DFT results

| formula | space group | functional | remark | result | expt. |
|---|---|---|---|---|---|
| orthorhombic vanadium hemicarbide | - | RPBE//rev-vdW-DF2 | not checked against measurements | enthalpy of formation -0.48 eV/atom | V2C (phase not stated): formation enthalpy = -0.50881 eV/atom (298 K) |
| V2N (divanadium nitride) | P-31m | optB86b-vdW on r²SCAN geometries | - | enthalpy of formation -1.10 eV/atom | formation enthalpy = -264.5 kJ/mol (298 K) |
| B82-Zr2Al | - | r²SCAN+rVV10//rev-vdW-DF2 | - | enthalpy of formation -0.41 eV/atom | - |
| Ru5Si3 | Pbam | r²SCAN+rVV10//rev-vdW-DF2 | - | enthalpy of formation -0.46 eV/atom | - |
| Pt3Si | C2/m | r²SCAN+rVV10//rev-vdW-DF2 | - | enthalpy of formation -0.53 eV/atom | Pt3Si (phase not stated): formation enthalpy = -211 kJ/mol (298 K) |
| Co2Al9 | P21/c | rev-vdW-DF2 | - | enthalpy of formation -0.34 eV/atom | formation enthalpy = -79.2 kcal/mol (298 K) |
| RhP3 | Im-3 | RPBE//rev-vdW-DF2 | not checked against measurements | enthalpy of formation (from solid Rh and black phosphorus) -0.60 eV/atom | - |
| B31 rhodium monosilicide | - | optB88-vdW//rev-vdW-DF2 in VASP | - | enthalpy of formation -0.72 eV/atom | RhSi (P213): formation enthalpy = -122.17 kJ/mol |